Simulation summary

Pd2Sc2Ge in No. 15, point defect Au_Pd, 1 out of 12 by vdW-DF3-opt1 -> density of states N(E) averaged over approximately EF ± 0.4 eV 0.578 states/eV per atom